Q: What does r²SCAN+U give for the (1 0 -1) facet of monoclinic Li4CoSbO6 (C2)?
A: The E_ads (H2O, metal/metalloid ion site) is -0.61 eV, the E_ads (NH3, metal/metalloid ion site) is -0.81 eV and the adsorption energy difference (H2O minus NH3) at a metal or metalloid cation site is 0.20 eV.

Q: What does r2SCAN give for the (0 1 0) facet of monoclinic lutetium molybdenum oxide Lu2Mo4O15 (P2_1/c)?
A: The E_ads (H2O, metal/metalloid ion site) is -1.42 eV, the E_ads (NH3, metal/metalloid ion site) is -1.47 eV and the adsorption energy difference (H2O minus NH3) at a metal or metalloid cation site is 0.05 eV.